{"formula": "Ta on Mo's site beside an adatom of H in free-standing monolayer 2H-MoS2", "xc": "rev-vdW-DF2", "remark": "the same atoms are lower as another defect; not checked against measurements", "complex binding energy (energy cost of separating the pair) for neutral defects [eV]": 1.46}